DFT results

| Formula | Case | Functional | Remark | A_iso(139La) of the atom with the highest spin population, q = 0 [MHz] |
|---|---|---|---|---|
| interstitial H near the a-La₂O₃/a-SiO₂ interface | 5.3 Å inside a-La₂O₃ from interface 2, coordinated by 1 O (q = +1) or 3 La (q = -1) | HSE06 | one site in one model; the H stays a proton, with its electrons on the stack's own atoms; this method missed its lab check | 171.9 |